DFT results

| Crystal | Case | Functional | Remark | Result |
|---|---|---|---|---|
| amorphous InGaZnO4 of low density (4.75 g/cm³) | O atom (neighbours Zn at 1.82 Å (which has 3 O), In at 2.10 Å (5 O), In at 2.23 Å (5 O); 3.91 Å from the defect) at an O vacancy (charge 0; the missing O was bonded to 3 In and 1 Ga; nearest metals In at 2.0 Å, Ga at 2.0 Å, In at 2.2 Å, In at 2.5 Å and Zn at 3.5 Å) | HSE06 ΔSCF on r2SCAN geometries | not checked against measurements; a learned potential made the glass | O 1s core-level binding energy shift relative to the O average in the defect-free film -1.06 eV |
| HfO2/GaN(0001) | O atom (bonded to 4 Hf at 2.07 to 2.28 Å; 4.8 Å into the amorphous HfO2 from the interface at the Ga face (0001) of GaN) in a stack | PBEsol ΔSCF on HSE06 geometries | atoms' shifts narrowly missed their lab check; one small model of the interface | O 1s chemical shift from the average binding energy in the bulk-like region of the amorphous HfO2 0.15 eV; initial-state O 1s CLS (vs. a-HfO2 interior average) 0.12 eV; O 1s final-state shift vs. the mean BE inside the a-HfO2 layer 0.03 eV |
| amorphous Al2O3 surface with OH at an areal density of 7.2 nm⁻² | O atom (in a molecule with no bond to the surface; bonded to H and O; accepting an H bond from O, donating an H bond to O; one of 2 alike) of intact adsorbed H2O2, adsorbed at an areal density of 0.90/nm² | HSE06 ΔSCF on r2SCAN+rVV10 geometries | not checked against measurements; one small patch, and a learned potential made the glass; the surface is metastable, as it has a lower form; less sure, as electrons probably drifted into a level that the hole pulls down | O 1s core-level shift (CLS) referenced to the O with H and O as bonded neighbors in isolated gas-phase H2O2 -2.24 eV |
| 4H-SiC(0001) with a full monolayer of hydrogen atop the surface silicon atoms | O atom (in OH; bonded to H, and to Si of the surface; accepting an H bond from O) of reacted O2 (split into 2 × OH (with H from the slab, on Si)), adsorbed at an areal density of 1.02/nm² | PBEsol ΔSCF on r2SCAN+rVV10 geometries | not checked against measurements; other products may be lower | O 1s binding energy shift relative to O bonded to 2 H in gas-phase H2O -2.31 eV |
| amorphous Al2O3 capacitor with TiN(001) electrodes and 5.2 excess O atoms per nm² | O atom (bonded to 4 Al at 1.82 to 2.14 Å; 4.6 Å from the defect's centre; 4.0 Å into the amorphous Al2O3 from the electrode's outer plane) at an O vacancy (1.9 Å into the amorphous Al2O3 from the electrode's outer plane) in a stack | LAK ΔSCF on r2SCAN geometries | atoms' shifts narrowly missed their lab check; one small model of the interface; the stack has a lower, rebuilt form | XPS binding-energy shift of O 1s from the same atom's defect-free value 1.13 eV |
| a-HfO2-coated WSe2 monolayer | O atom (bonded to 4 Hf at 2.09 to 2.44 Å; 3.0 Å into the amorphous HfO2 from the interface) in a stack | HSE06 ΔSCF on HSE06+D3(BJ) geometries | atoms' shifts narrowly missed their lab check; one small model of the interface | O 1s chemical shift from the average binding energy in the bulk-like region of the amorphous HfO2 -0.15 eV |
| amorphous indium zinc oxide with an atomic In:Zn ratio of 1:5 | O atom (neighbours Zn at 1.93 Å (which has 4 O), Zn at 1.93 Å (4 O), In at 2.01 Å (4 O); 2.78 Å from the defect) at an O vacancy holding one H (charge +1; as H on metal; the missing O was bonded to 3 In; nearest metals In at 2.1 Å, In at 2.2 Å, In at 2.9 Å, In at 3.5 Å and Zn at 3.6 Å) | r2SCAN ΔSCF | not checked against measurements; a learned potential made the glass; without the cell's charged background, about 0.2 eV higher per unit of positive charge | O 1s core-level binding energy shift relative to the O average in the defect-free film -0.13 eV |
| amorphous 4:1:1 indium-gallium-zinc oxide | O atom (neighbours In at 2.04 Å (which has 5 O), In at 2.08 Å (5 O), In at 2.11 Å (5 O)), quenched structure 2, no defects | r2SCAN ΔSCF | not checked against measurements; a learned potential made the glass | O 1s core-level binding energy shift relative to the O average in the defect-free film -0.20 eV |